Calculated properties

Q: What does GGA-PBEsol give for cubic Os3UB (Pm-3m)?
A: The formation energy is -0.09 eV/atom.

Task: estimate the r2SCAN+rVV10 result for anti-Ruddlesden–Popper Ca4As2O.
Answer: computed band gap 1.54 eV

Task: estimate the r²SCAN result for rhombohedral Rh6MgCu7O14 (R-3).
Answer: computed band gap 0.00 eV

Task: estimate the derived from DFT (r2SCAN) result for triclinic BaCsSi2NH6F22 (P1).
Answer: band gap of the r2SCAN run from which G0W0 starts 4.71 eV

Task: estimate the r2SCAN+U with independent particles and r2SCAN+U's gap, at long wavelengths result for calcite-type VBO3 (gap: own, wavelength: 589, thickness: 500).
Answer: long-wave refractive index by independent particles 2.16 and long-wave birefringence by independent particles 0.056

Q: What does r²SCAN give for Fe2GaB2 (I41/amd)?
A: The largest atomic moment is 1.56 μB, the magnetisation is 0.77 T, the size of the spin polarisation at Fermi level is 85 % and the lead of parallel spins over the best other order is 46.2 meV per magnetic atom.

Task: estimate the r2SCAN+rVV10 result for MoBr3 (P-62m).
Answer: net magnetic moment 0.00 μB/atom

Task: estimate the a learned potential, on a structure that the potential relaxed and DFT didn't result for hexagonal Mn4Ta9C3 (P63/mmc).
Answer: volume by a learned potential, on a structure that it relaxed and DFT didn't 14.18 Å³ per atom, formation energy by a learned potential, on a structure that it relaxed and DFT didn't -0.377 eV per atom and energy above rivals by a learned potential, on a structure that it relaxed and DFT didn't 104 meV per atom

Q: What does r²SCAN give for La4Mn8GeSi3C4 (Pmm2)?
A: The computed band gap is 0.00 eV.

Q: What does r2SCAN+rVV10 give for hexagonal NiHfAs2 (P63/mmc)?
A: The formation energy is -0.74 eV/atom.

Task: estimate the r2SCAN+rVV10 result for tetragonal ordered In0.5Al0.5Se (I4/mcm).
Answer: volume 25.3 Å³/atom

Task: estimate the r2SCANh result for rhombohedral Y9Sb7O24 (R3m).
Answer: computed least direct gap 3.86 eV, computed band gap with spin-orbit coupling 3.85 eV, density 5.50 g/cm³ and energy above competing phases 46 meV/atom